Computed values

At the PET-OMAD-S (machine-learned potential) level, AlInN2 (space group R3m) shows an atomic volume of 12.9 Å³/atom.